Calculated properties

HISS gives tetragonal HfPt$_{2}$Ni intermetallic (I4/mmm) a density of states within about 0.2 eV of the Fermi level of 0.275 states/eV per atom and a mean Fermi velocity of 6.833 10⁵ m/s.
r²SCAN gives monoclinic Ir$_{2}$Cu$_{2}$Ag intermetallic (C2/m) a density of states within about 0.2 eV of the Fermi level of 0.630 states/eV per atom.
r2SCAN+SOC predicts that tetragonal AlAsGa$_{4}$N$_{4}$ (I-4m2) has a density of states within about 0.2 eV of the Fermi level of 0.072 states/eV per atom.
r2SCAN+SOC predicts that tetragonal YTaSb (yttrium tantalum antimonide) (P4/nmm) (using the YHfSb cell parameters) has a density of states within about 0.2 eV of the Fermi level of 0.633 states/eV per atom.
LDA gives ZrTiSe4 (P2/m) a density of states within about 0.2 eV of the Fermi level of 0.238 states/eV per atom.
r2SCAN+SOC predicts that monoclinic AsBiSb$_{2}$Sn$_{2}$Zn$_{2}$ (C2) has a density of states within about 0.2 eV of the Fermi level of 0.022 states/eV per atom.
HISS predicts that NiAl (Imma) has a density of states within about 0.2 eV of the Fermi level of 0.149 states/eV per atom.
SCAN predicts that cubic BaCa$_{2}$Mg intermetallic (Fm-3m) has a density of states within about 0.2 eV of the Fermi level of 0.659 states/eV per atom.
r²SCAN predicts that rhombohedral Y$_{2}$ZnNi$_{3}$ intermetallic (R-3m) has a density of states within about 0.2 eV of the Fermi level of 0.661 states/eV per atom.
rVV10 predicts that monoclinic V$_{2}$MoTe$_{6}$ (vanadium molybdenum telluride) (C2/m) (remark: doubtful) has a density of states within about 0.2 eV of the Fermi level of 0.436 states/eV per atom.
vdW-DF-cx gives monoclinic Mo$_{2}$S$_{5}$SeTi (Cm) a density of states within about 0.2 eV of the Fermi level of 0.319 states/eV per atom.
r2SCAN+SOC predicts that cubic Sc$_{3}$Au intermetallic (Pm-3n) has a density of states within about 0.2 eV of the Fermi level of 1.007 states/eV per atom.